First-principles data

| Compound | Space group | System | Theory | Remark | Result |
|---|---|---|---|---|---|
| a-InGaZnO4 at a low density of 5.24 g/cm³ | - | O atom (bonded to 1 In, 1 Ga and 1 Zn; 3.49 Å from the defect) at an O vacancy holding one H (charge +1; as H on metal; the missing O was bonded to 1 In, 1 Ga and 1 Zn; nearest metals Ga at 1.5 Å, Zn at 2.4 Å, In at 3.3 Å, Zn at 3.4 Å and Zn at 3.4 Å) | LAK on r2SCAN geometries | such values missed their lab check; a learned potential made the glass | NQCC C_Q for ¹⁷O 4.68 MHz |
| Ti(CH3NCH2)(N(CH3)2)3 adsorbed on Si-terminated TiSi(210) (axes b < c < a) | - | - | rev-vdW-DF2 | this method missed its lab check | formation energy ΔE_f with respect to solid titanium and gaseous CH4, NH3 and H2 4.15 eV |
| bimolecular gas-phase abstraction step CH3 + MoOCl3 → CH3Cl + MoOCl2 | - | - | CCSD(T)//ωB97X-D3(BJ) | the same calculation in ωB97M-V missed its lab check on activation energies; its basis overbinds saddles with such heavy atoms, so the barrier is probably too low | activation enthalpy at 298 K relative to the separated reactants on the triplet surface 36.3 kJ mol⁻¹ |
| aqueous cleavage of the Ge-Si bond of Ge(OSiH3)(SiH3)2-SiH3 (a cluster model of SiGe under its native oxide) by F⁻ | - | explicit solvation by 3 further H2O, 1 mol dm⁻³ etchant, by an associative mechanism | ωB97M-V/SMD//B3LYP-D4 | this method missed its lab check; no saddle was found, so a constrained structure stands in for it | free energy of the Ge–F bond-forming transition state TS1 relative to the isolated reactants at 25 °C 49.9 kJ mol⁻¹ |
| (101) surface of α-cristobalite SiO2 with a single-silanol density of 4.9 nm⁻² | - | surface O atom (bonded to H and Si, and to Al of the adsorbate; donating an H bond to O; level with the adsorbate-free surface's top heavy atom) beside the adsorbed product of the step O-AlMe(OiPr)* + O3 → O-Al(OiPr)(OOOMe)* (earlier: AlMe2(OiPr) monomer binds at O-H and loses Me as CH4), surface coverage 0.61 nm⁻² | r2SCAN on r2SCAN+rVV10 geometries | the product may have lower forms | net Bader charge of the oxygen atom in the ground state -1.56 e; atoms-in-molecules (AIM) charge on O with the core vacancy present and its charge counted -0.91 e |
| a-Al2O3 with an OH site density of 7.2 sites/nm² | - | reaction Mo(CO)6 → Mo(CO)5* + CO at a full inhibitor layer of butylamine (bound by BuNH2 + OH* → C4H10N* + H2O; 3.6 per nm²), cell footprint 1.11 nm² | ωB97M-V//r2SCAN+rVV10 | not checked against measurements; an unconfirmed saddle; one patch of a glass that a learned potential made; the slab has a lower form | energy of the transition state with respect to the separated reactants 0.72 eV; E_TS − E_IS, with the adsorbed state as initial state (IS) 1.34 eV |
| Ta2OsB2 | P4/mnc | r2SCAN structure | r2SCAN | - | resistivity–mean free path product for transport along a, constant-λ approximation 18.4 ×10⁻¹⁶ Ω m²; ρλ along the c axis at constant λ 16.2 ×10⁻¹⁶ Ω m²; ρλ (constant λ, from direction-averaged σ) 17.6 ×10⁻¹⁶ Ω m² |
| ordered PbZr0.5Ti0.5O3 | #160 | As at an interstitial site | r2SCAN | - | closest arsenic–oxygen distance, charge state +5 1.79 Å; closest arsenic–oxygen distance, charge state +3 1.79 Å; closest arsenic–oxygen distance, charge state +2 1.83 Å; closest arsenic–oxygen distance, charge state +1 1.87 Å; closest arsenic–oxygen distance, charge state -1 1.88 Å |
| hcp Ru(0001)–S–Ru(0001) junction with 3.5 S atoms per nm² | - | stack given from the bottom upwards, close-packed rows aligned | PBEsol + Landauer transport | the same calculation in r2SCAN missed its lab check on sharp joins of pure metals; an idealized interface | resistance-area product 0.385 fΩ m²; R̄ 39.4 %; area-normalized Landauer conductance 1.024 ×10¹⁵ S/m² |
| SiH2F2 on Mo(321) | - | - | rev-vdW-DF2 | this method missed its lab check on binding energies; some starts fell apart, so it may be short-lived | ΔG of adsorption at 200 °C and a pressure of 10 Pa, harmonic adsorbate model -0.85 eV; ΔG of adsorption at 300 °C and a pressure of 10 Pa, harmonic adsorbate model -0.61 eV; ΔG of adsorption at 400 °C and a pressure of 10 Pa, harmonic adsorbate model -0.36 eV |
| hydroxylated monoclinic ZrO2(-111), with 4.5 bridging OH per nm² | - | Si atom (in SiH2; bonded to 2 H, and to 2 O of the surface) of reacted SiH2Cl2 (split into SiH2 (on O) and 2 × Cl (on Zr)), coverage 0.75 per nm² | HSE06 ΔSCF on r2SCAN+rVV10 geometries | its lab check passed, but had no case like this; other products may be lower | Si 2p3/2 XPS peak position on a binding-energy scale zeroed at the adsorbate-free surface's vacuum level and calibrated with one measured line 106.42 eV |
| (-111)-oriented monoclinic HfO2 after surface hydroxylation (2.3 × 10¹⁴ terminal and 2.3 × 10¹⁴ bridging OH groups/cm²) | - | C atom (bonded to 2 H, C and S) of intact adsorbed HexSH, surface coverage 0.76 nm⁻² | PBEsol ΔSCF on r2SCAN+rVV10 geometries | its lab check passed, but had no case like this | C 1s XPS peak position on a binding-energy scale zeroed at the adsorbate-free surface's vacuum level and calibrated with one measured line 290.51 eV |
| a-InZnO (In:Zn = 1:1) | - | Zn atom (neighbours O at 1.92, 1.98, 1.98 and 2.02 Å; nearest metal Zn at 3.06 Å; 4.19 Å from the defect) at interstitial H (charge 0; as H on metal; nearest metals Zn at 1.7 Å, In at 2.1 Å, In at 2.4 Å, In at 3.0 Å and In at 3.3 Å) | LAK on r2SCAN geometries | a learned potential made the glass; the structure isn't a minimum in HSE06; the isotropic part lacks core polarization; this form is never the stable one in HSE06 | zinc-67 isotropic hyperfine constant -10.5 MHz; principal ⁶⁷Zn hyperfine coupling constant of smallest magnitude -8.0 MHz; principal value of A(⁶⁷Zn) with the second-largest magnitude -9.8 MHz; largest-magnitude principal value of the ⁶⁷Zn hyperfine tensor -13.9 MHz |
| clean TiN(100) surface | - | ordered monolayer of the alkyne C6H10 (R-C≡CH → RCC* + ½ H2, R = butyl), 4.48 molecules per square nanometre, with 2 in the computational cell | r2SCAN+rVV10 on rev-vdW-DF2 geometries | not checked against measurements | per-molecule reaction energy ΔE_r (from the uncoated surface and gaseous reactant, ΔE_r < 0 favorable) -0.76 eV; bare-substrate work function 2.79 eV |
| the aqueous cleavage of the Si-O bond of Si(CH3)3-OSi(OH)3 (a cluster model of a silylated oxide or low-k film) by water | - | 3 further explicit waters, in pure water, direct path with no adduct | ωB97M-V/SMD//B3LYP-D4 | this method missed its lab check | effective activation Gibbs energy at 25 °C (maximum rise above the lowest preceding minimum, reactants included) 144.5 kJ mol⁻¹; decadic logarithm of the Eyring–Polanyi rate per bond in s⁻¹ at 25 °C in neat water -12.5 |
| Ge-H hydrolysis of GeH(GeH3)2-H by H2O (Ge cluster model, aqueous) | - | extra explicit H2O: 4, medium: pure water, mechanism: direct with no adduct | ωB97M-V/SMD//B3LYP-D4 | this method missed its lab check | ΔE_elec of the reactant complex vs. separated reactants -29.7 kJ mol⁻¹; electronic energy of the transition state relative to the separated reactants (Ge-O forms, Ge-H breaks and 5 H transfers) 142.2 kJ/mol; electronic energy of the post-reaction complex with respect to the separated reactants -8.4 kJ mol⁻¹ |
| a-AlOF | - | reaction Al(NMe2)* + F* + Ga(NMe2)3(g) → Al(NMe2)2* + GaF(NMe2)2(g) at a top Al atom (originally bonded to 4 F and 2 O), reconstructed surface, 1.39 nm² cell | HSE06-D3(BJ)//r2SCAN+rVV10 | not checked against measurements; one site of one small amorphous model | energy of reaction for ligand uptake 0.15 eV |
| perovskite BaTiO3 with 1 Ca for Ba in 8 formula units | - | stress-free, space group R3m | DD-PBE0 on r2SCAN+rVV10 geometries | not checked against measurements; functionals give different space groups | theoretical VBM–CBM gap 3.8 eV |
| ligand-transfer intermediate in the gas-phase reaction HfCl4 + Al(C2H5)3 → Hf(C2H5)Cl3 + Al(C2H5)2Cl | - | S = 0, new bonds formed and old bonds not yet broken | PBE0-D3(BJ)//ωB97X-D3(BJ) | not checked against measurements | H(298 K) − ΣH(free reactants, 298 K) -89.9 kJ mol⁻¹ |
| P atom inserted into amorphous WN | - | optimized from starting points in the largest free-volume pockets, avg. over sites | RPBE on r2SCAN geometries | not checked against measurements; a learned potential made the glass; the glass settled further at some sites | solution energy relative to bulk P 0.84 eV |
| the first intermediate in the aqueous cleavage of the Si-Ge bond of Si(OSiH3)3-GeH3 (a cluster model of SiGe under its native oxide) by OH⁻ | - | 3 further explicit waters, etchant at 1 mol/L, associative path; at this point: adduct | B3LYP-D4/C-PCM | - | Si–Ge distance to the leaving group 2.401 Å |
| gaseous CH2FCF3 | - | name: 1,1,1,2-tetrafluoroethane | ωB97M-V//ωB97X-D3(BJ) | - | F(2p) character of the hole left by vertical ionisation 62 %; C(2p) character of the hole left by vertical ionisation 25 %; H(1s) character of the hole left by vertical ionisation 7 %; RMS radius of the orbital vacated by vertical ionization 1.6 Å |
| a-InGaZnO (In:Ga:Zn = 4:2:3) | - | Ga atom (with a share of the trapped electrons; neighbours O at 1.88, 1.89 and 1.95 Å; nearest metal Ga at 2.77 Å; 1.53 Å from the defect) at an O vacancy (charge 0; the missing O was bonded to 2 In and 2 Ga; nearest metals Ga at 1.5 Å, Ga at 1.9 Å, In at 2.4 Å, In at 2.5 Å and Zn at 3.5 Å) | r2SCAN | such values missed their lab check; a learned potential made the glass; it may ionize in a larger cell | C_Q(⁷¹Ga) 16.1 MHz; asymmetry parameter of the nuclear quadrupole interaction 0.67 |
| a-InGaZnO (In:Ga:Zn = 1:1:2) | - | O atom (bonded to 2 In and 1 Ga at 1.82 to 2.15 Å), no defects, quench #1 | LAK on r2SCAN geometries | such values missed their lab check; a learned potential made the glass | NQCC C_Q for ¹⁷O 4.64 MHz |
| the gas-phase oxidative addition Rh(Me-amd)(CO) + H2O → RhH(Me-amd)(OH)(CO) | - | Me-amd: N,N'-dimethylacetamidinate | ωB97X-D3(BJ) | - | r_O–H (broken bond, product geometry) 2.79 Å; MBO of the broken O–H bond in the product 0.00; interatomic distance R(Rh-O) of the newly created bond in the product 1.95 Å; MBO of the newly formed Rh–O bond in the product 0.86; interatomic distance R(Rh-H) of the newly created bond in the product 1.50 Å; MBO of the newly formed Rh–H bond in the product 0.95 |
| Si(111) with an overlayer of SiO2 | - | Si atom (bonded to 3 Si at 2.37 to 2.38 Å; 0.0 Å from the defect's centre; 0.3 Å into the Si from the interface) at a Si dangling bond (backed by three Si, a centre of the Pb family) (charge -1; 0.3 Å into the Si from the interface) in a stack | PBEsol ΔSCF on HSE06 geometries | atoms' shifts narrowly missed their lab check; one small model of the interface; the frozen core made Si's shifts 12% too large in test molecules | binding-energy shift of the Si 2p photoemission line from its mean position in the defect-free Si interior -1.28 eV; initial-state Si 2p CLS vs. the mean line of the defect-free Si interior -1.30 eV; Si 2p final-state shift, referenced to the mean peak position in the interior of the pristine Si 0.02 eV |
| transition state of the gas-phase reaction Ru(chd)(CO)2 + Si(CH3)(OSiH3)3 → Ru(Si(OSiH3)3)(CH3)(chd)(CO)2 | - | singlet path; second reactant: a molecular model of a methyl; surface modeled: a low-k organosilicate; chd: 1,3-cyclohexadiene | ωB97X-D3(BJ) | - | imaginary frequency ν‡ (absolute value) 172 1/cm; Hirshfeld partial charge summed over the first reactant's atoms 0.10 e |
| process HfCl3(NCO)(g) + e⁻ → HfCl2(NCO)(g) + Cl⁺(g) + 2e⁻ | - | - | ωB97M-V//ωB97X-D3(BJ) | not checked against measurements | thermodynamic energy threshold E_thr at 0 K 18.26 eV |
| gaseous Ti(SH)3⁺ | - | cation of: tris(sulfanyl)titanium | ωB97M-V//ωB97X-D3(BJ) | - | ground-state 2S + 1 value 1 |
| Si-doped InGaZnO4 (R3m, 25% of Ga sites substituted, 3.1×10²¹ cm⁻³) | - | crystal with separate Ga and Zn layers, neutral dopants in a periodic supercell, undoped r2SCAN lattice parameters, without SOC | r2SCAN | not checked against measurements | number of free electrons donated by each dopant atom 1 |
| bilayer of a-Al2O3 on top of a-InGa3Zn2O8 | - | O atom (bonded to 1 H at 0.96 Å, 1 Ga at 1.85 Å and 1 Zn at 2.16 Å; bonded to the added H; 0.8 Å into the amorphous InGa3Zn2O8 from the interface) at interstitial H (charge +1; 0.7 Å into the amorphous InGa3Zn2O8 from the interface) in a stack | PBEsol ΔSCF on HSE06 geometries | atoms' shifts narrowly missed their lab check; one small model of the interface; includes a wider rearrangement of the stack | O 1s binding energy shift relative to the average inside the defect-free amorphous InGa3Zn2O8 1.20 eV; oxygen 1s chemical shift excluding final-state screening, referred to the average photoemission line inside the amorphous InGa3Zn2O8 film without the defect 0.33 eV; ΔBE(O 1s), final-state component, w.r.t. avg. BE inside defect-free a-InGa3Zn2O8 0.87 eV |
| InNi2Lu2 | #65 | r2SCAN-optimized geometry with lattice parameters c < a < b | PBEsol | - | ballistic conductance per unit area across the (111) plane 0.669 ×10¹⁵ S/m² |